First-principles data

Calculations on a Zn atom (neighbours O at 1.90, 2.04 and 2.12 Å; H at 1.66 Å; nearest metal Ga at 2.79 Å; 1.66 Å from the defect) at an O vacancy holding one H (charge +1; as H on metal; the missing O was bonded to 1 In and 3 Zn; nearest metals Zn at 1.9 Å, Zn at 1.9 Å, Zn at 2.3 Å, In at 2.4 Å and Ga at 3.6 Å) in a-InGaZnO₄ cooled at a rate of 270 × 10¹² K/s with LAK ΔSCF on r²SCAN geometries (remark: not checked against measurements; a learned potential made the glass; without the cell's charged background, about 0.2 eV higher per unit of positive charge) yield a Zn 2p binding energy relative to the average for zinc in the defect-free film of 0.88 eV.